Computed values

We ran HSE06 on r²SCAN+rVV10 geometries on wurtzite AlN with Zn on 12.5% of the cation sites and Zr on 12.5% of the cation sites (stress-free, one quasi-random Al36Zn6Zr6N48 cell, uniform polarization reversal through the layered hexagonal structure) and found that its calculated band gap (at the transition state) is 2.11 eV. When the gas-phase dissociative electron attachment e⁻ + n-C4H10 → C2H5⁻ + C2H5 (parent molecule: butane) is calculated with PBE0-D3(BJ)//ωB97X-D3(BJ) (remark: not checked against measurements), the thermochemical threshold energy at 0 K is 3.94 eV. We ran RPBE//rev-vdW-DF2 on the (101) surface of Rh2Si in Pnma (outer planes as cut: Rh/Rh/Si/Rh at depths of 0.0/0.2/0.5/0.8 Å, axes: 5.5 × 3.9 × 7.4 Å) (remark: not checked against measurements) and found that its surface energy (at mid-range chemical potentials) is 2.18 J/m². When solid C4H11ClSi (SMILES C[Si](C)(C)CCl) (molecular crystal, space group Pna21, 4 formula units per primitive cell) is calculated with rev-vdW-DF2 (remark: this method missed its lab check on differences between like compounds; probably too high, as the crystal has no thermal expansion or disorder), the sublimation entropy at 298 K and 1 bar is 180 J/(mol K). We ran PBEsol (partly with r²SCAN force constants) + T-matrix and Boltzmann transport on magnesium in an interstitial position in cubic diamond (carbon) (neutral defects, 1 × 10²⁰ cm⁻³, 300 K, RTA) (remark: the same calculation in r2SCAN missed its lab check; from a small supercell, whose images affect the defect strongly) and found that its phonon frequency (below which 50% of the heat is carried) is 3.6 THz and its phonon mean free path (below which 50% of the heat is carried) is 2600 nm. We ran harmonic transition-state theory on RPBE//rev-vdW-DF2 on the step SiH4* + Br* → SiH3* + HBr* on the Si-terminated (111) facet of the C54 phase of TiSi2 and found that its log10 of the backward rate constant in s⁻¹ (300 °C, per site at unit coverages) is 9.1. When a Ga atom (neighbours O at 1.90, 1.90, 1.91 and 1.96 Å; H at 1.90 Å; nearest metal Ga at 3.10 Å; 1.9 Å from the defect) at an O vacancy holding one H (charge +1; as H on metal; the missing O was bonded to 1 In and 2 Ga; nearest metals Ga at 1.9 Å, Ga at 2.1 Å, In at 2.3 Å, Zn at 2.8 Å and Zn at 3.1 Å) in non-crystalline InGaZnO4 is calculated with r²SCAN (remark: such values missed their lab check; a learned potential made the glass; includes a lasting rearrangement of the glass), the quadrupole coupling C_Q of ⁷¹Ga is 11.9 MHz and the field-gradient asymmetry η is 0.59. When the reaction [C6H15O3Si]* + Hf(OtBu)4 → OtBu* + [C6H15O3Si]Hf(OtBu)3* (Hf(OtBu)4 = tetrakis(tert-butoxo)hafnium) at a full inhibitor layer of trimethoxy(propyl)silane (bound by Si(nPr)(OMe)3 → SiC6H15O3* + ½ H2; 1.9 per nm²), less one molecule per cell, on clean Ru(0001) surface (surface cell area 1.57 nm², p = 10 Pa) is calculated with transition-state theory on optB88-vdW//r²SCAN+rVV10 (remark: not checked against measurements; an unconfirmed saddle; with estimated vibrations), the log10 of the rate constant of the reaction from the adsorbed state in s⁻¹ (250 °C) is -9.3. When hydrogen in an interstitial position complexed with an oxygen-on-nitrogen antisite in sinoite (disilicon dinitride oxide) (charge 0, atom: N with 3 Si at 1.70 to 1.71 Å, 4.1 Å from the defect) is calculated with r²SCAN, the Bader charge of N (ground state) is -2.31 e and the change in the Bader charge of N (from the perfect crystal) is 0.00 e. We ran LAK + Landauer transport on the HCP Re(0001)–FCC Ir(111) contact (listed bottom to top, strain ≤ 0.7%, close-packed rows parallel) (remark: the same calculation in r2SCAN missed its lab check; an idealized interface) and found that its specific resistance is 0.926 fΩ m², its mean electron reflection probability (incident from the lower Re) is 56.5 %, its mean electron reflection probability (incident from the upper Ir) is 64.1 % and its Landauer conductance per area is 0.6512 ×10¹⁵ S/m². We ran r²SCAN+rVV10 on aluminum (111) surface, bare before adsorption, with 21.8 × 10¹⁴ H atoms/cm² adsorbed (A = 0.83 nm² per surface cell) (remark: a rebuilt layer, which a real surface needn't reach; this method missed its lab check on level shifts) and found that its work function is 4.26 eV and its change in work function from the unmodified surface is 0.08 eV. When the reaction C2H5S* → C2H5* + S* at a full inhibitor layer of ethanethiol (bound by EtSH → C2H5S* + ½ H2; 5.9 per nm²) on clean Mo(110) surface (slab cell with a surface area of 1.54 nm²) is calculated with transition-state theory on rev-vdW-DF2//r²SCAN+rVV10 (remark: r2SCAN+rVV10 missed its lab check on layers' densities and losses), the Arrhenius activation energy of the forward reaction (250 °C) is 0.57 eV, the log10 of the rate constant of the forward reaction in s⁻¹ (250 °C) is 7.8 and the log10 of the forward rate per site in s⁻¹, ignoring the reverse reaction (250 °C) is 7.8. We ran r²SCAN on a regular Zn-O bond near the interface of amorphous HfO2 on amorphous InGaZn4O7 (1.9 Å into the amorphous InGaZn4O7 from interface 2, total charge 0, reaction: among the atoms of Zn-O + HF, a step that breaks Zn-O, Zn-F, O-Hf, Hf-O and O-H and forms Zn-F, O-Hf, O-H and Hf-O) (remark: one path at one site in one model; a more direct path may be much lower; may include a change elsewhere in the stack; an end point may not be fully relaxed; not checked against measurements) and found that its energy of the transition state relative to the neutral site alone and HF in the gas is 0.02 eV. We ran PBEsol ΔSCF on r²SCAN+rVV10 geometries on a surface Hf atom (bonded to 6 O, and to N of the adsorbate; 0.8 Å below the adsorbate-free surface's top heavy atom; one of 2 alike) beside intact adsorbed Hf(NEtMe)4 on clean monoclinic HfO2(-111) surface (0.76 nm⁻² coverage) (remark: its lab check passed, but had no case like this; its calibration, in a metal, may not carry over; less sure for a transition metal in a compound) and found that its core-level Hf 4f7/2 binding energy (from the vacuum level of the adsorbate-free surface, calibrated to one measured line) is 21.00 eV. We ran PBEsol on Pca2₁ HfO2 with 6.25% La on cation sites, compensated by vacancies on 1.56% of O sites ((111)-oriented film at 0% biaxial strain, single Hf30La2O63 special quasirandom structure) (remark: not checked against measurements) and found that its lattice constant a is 5.255 Å, its lattice constant b is 5.045 Å and its lattice constant c is 5.093 Å. We ran r²SCAN on Ti substituting for Al at the metastable form of the coincidence interface of RuAl(110) with O-terminated α-quartz SiO2(0001) (energetically preferred site, 1.26 nm² of interface per solute atom, 10:6 surface cells matched at 0°, mismatch strain of 1.1% and -1% taken up by SiO2) (remark: an idealized interface, with no sites tried inside the SiO2; the partner has distorted; the clean interface may be only metastable; may not be fully relaxed; the host has moments that may be an artifact; the interface was relaxed in a higher electronic state) and found that its shortest Ti-Ru distance from the solute is 2.53 Å, its shortest Ti-Al distance from the solute is 2.91 Å, its Bader charge of the Ti solute is 1.46 e, its Hirshfeld magnetic moment of the Ti solute is 0.00 μB and its Voronoi volume of the Ti solute is 14.9 Å³. We ran DD-PBE0 on HSE06 geometries on ruthenium on the zinc site in wurtzite zinc monoxide (charge +1, spin 5/2, about C3v symmetry, nucleus: O with 3 Zn at 2.02 Å and 1 Ru at 2.05 Å, 2.05 Å from the atom with the most spin, mean of 4 alike) and found that its isotropic ¹⁷O hyperfine coupling a is -16.0 MHz, its axial ¹⁷O hyperfine coupling b (A∥ = a + 2b) is -2.05 MHz, its quadrupole coupling eQVzz/h of ¹⁷O is -0.26 MHz and its net spin on the atom (in its Voronoi cell) is 0.272 electrons. When Cu(hfac)2 adsorbed on Cu(111) (hfac: hexafluoroacetylacetonate) is calculated with RPBE//rev-vdW-DF2 (remark: the same calculation in rev-vdW-DF2 missed its lab check), the adsorption energy (negative if bound) is 0.42 eV and the formation energy (against Cu(s), H2O(g), CH4(g), HF(g) and H2(g)) is 24.07 eV. We ran B2GP-PLYP-D3(BJ)//ωB97X-D3(BJ) on the gas-phase DEA reaction C2F3Br + e⁻ → CFBrCF + F⁻ (parent molecule: bromotrifluoroethylene) (remark: not checked against measurements) and found that its thermochemical threshold energy at 0 K is 1.99 eV. We ran r²SCAN+rVV10 on SrTiO3 (perovskite, 4 f.u. cell, 1 Zr in place of Ti) (biaxially strained (110) film, ε = +2%, space group P1, pseudo-cubic frame with a ≤ b) (remark: not checked against measurements; for one orientation of the dopants) and found that its lattice constant a is 3.963 Å, its lattice constant b is 3.966 Å, its lattice constant c is 4.032 Å, its volume per formula unit is 63.33 Å³, its mean bond angle at the anions that join octahedra is 167.2 degrees and its largest deviation of a cell angle from 90° is 2.0 degrees. When the Σ37 (610)[001] symmetric tilt grain boundary in rock-salt MgO is calculated with PBEsol (remark: from thin grains and few k-points, so it can be tenths of an eV off), the highest occupied level relative to the bulk valence band maximum is 0.03 eV and the lowest empty level relative to the bulk conduction band minimum is -1.06 eV. We ran r²SCAN on an O atom (bonded to 2 Ga and 1 Zn at 1.83 to 2.02 Å) in amorphous In-Ga-Zn-O (In:Ga:Zn = 1:2:1) (sample 2, generated by quenching, no defect introduced) (remark: such values missed their lab check; a learned potential made the glass) and found that its quadrupole coupling C_Q of ¹⁷O is 4.59 MHz and its field-gradient asymmetry η is 0.26. When phosphorus on the silicon site in β-trisilicon tetranitride (charge state +1, free-carrier scattering neglected, defect concentration 1 × 10²⁰ cm⁻³, T = 300 K, RTA) is calculated with r²SCAN + T-matrix and Boltzmann transport (remark: this method missed its lab check on dopants that give free carriers; the defect's scattering is probably a little low; this method makes the pure crystal's conductivity far too high), the phonon frequency (below which 50% of the heat is carried) is 4.7 THz and the phonon mean free path (below which 50% of the heat is carried) is 280 nm. We ran HSE06 on polar orthorhombic (Pca21) ZrO2 with Ba on 3.12% of the cation sites and compensating vacancies on 1.56% of the O sites (stress-free, one quasi-random Zr31BaO63 cell) (remark: not checked against measurements) and found that its Hill bulk modulus is 192 GPa and its Hill shear modulus is 100 GPa. When the gas-phase reaction SnFCl3 → SnFCl2 + Cl is calculated with ωB97M-V//PBE0-D3(BJ), the bond dissociation enthalpy at 298 K is 349.9 kJ/mol, the Gibbs energy of reaction at 298 K and 1 bar is 306 kJ/mol, the Gibbs energy of reaction at 500 K and 1 bar is 276 kJ/mol and the Gibbs energy of reaction at 700 K and 1 bar is 246 kJ/mol. We ran r²SCAN-D4//ωB97X-D3(BJ) on the gas-phase dissociative ionization e⁻ + SbH2(vinyl) → SbH2 + C2H3⁺ + 2 e⁻ (remark: not checked against measurements) and found that its thermochemical threshold energy at 0 K is 11.26 eV. When a C atom (bonded to 3 H and Al; one of 2 alike) of gaseous chlorodimethylaluminium (AlMe2Cl) (free molecule) is calculated with PBEsol ΔSCF on r²SCAN+rVV10 geometries (remark: its lab check passed, but lacked some of these elements), the core-level C 1s binding energy (from the vacuum level, calibrated to one measured line) is 290.00 eV and the core-level C 1s binding-energy shift (relative to C bonded to 4 H in gaseous CH4) is -0.84 eV. When an O atom (bonded to 1 In, 1 Ga and 1 Zn at 1.85 to 2.03 Å) in amorphous In-Ga-Zn-O (In:Ga:Zn = 2:1:1) (sample 1, generated by quenching, no defect introduced) is calculated with r²SCAN with semicore states (remark: such values missed their lab check; a learned potential made the glass), the quadrupole coupling C_Q of ¹⁷O is 5.42 MHz. We ran binary-encounter-Bethe (BEB) theory on Hartree-Fock orbitals with an ωB97M-V threshold on gaseous SnH3 (name: tin trihydride) (remark: not checked against measurements) and found that its total electron-impact ionization cross section at 70 eV is 5.56 Å², its total electron-impact ionization cross section at 100 eV is 5.01 Å², its total electron-impact ionization cross section at 200 eV is 3.56 Å², its total electron-impact ionization cross section at 500 eV is 1.91 Å² and its total electron-impact ionization cross section at 1000 eV is 1.12 Å². When the oxygen vacancy near the interface between Al2O3 and As-terminated In0.5Ga0.5As(001) (3.6 Å into the amorphous Al2O3 from interface 1, the upper As-terminated (001) face of In0.5Ga0.5As against Al2O3, at a site bonded to 3 Al, Fermi level at the VBM of In0.5Ga0.5As, against O2 molecules) is calculated with HISS (remark: one site in one model; not checked against measurements), the formation energy (charge 0) is 7.09 eV. We ran r²SCAN+rVV10//rev-vdW-DF2 on the sublimation of crystalline Nb2I10 as intact molecules (molecular solid crystallizing in P-1, primitive cell containing 1 formula unit) (remark: the same calculation in rev-vdW-DF2 missed its lab check on differences between like compounds) and found that its static sublimation energy (no vibrations) is 199.9 kJ/mol and its sublimation enthalpy at 298 K is 195.0 kJ/mol. When the reaction of adsorbed TaCl2 with adsorbed H to form adsorbed TaCl and HCl on the N-terminated (10-11) surface of ε-TaN is calculated with harmonic transition-state theory on rev-vdW-DF2 (remark: this method missed its lab check on barriers; freeing the products takes more than this barrier; probably too high; only an estimate, as no saddle converged; a reactant or product has no intact minimum), the log10 of the forward rate constant in s⁻¹ (200 °C, per site at unit coverages) is -15.9, the log10 of the forward rate constant in s⁻¹ (300 °C, per site at unit coverages) is -10.4 and the log10 of the forward rate constant in s⁻¹ (400 °C, per site at unit coverages) is -6.5.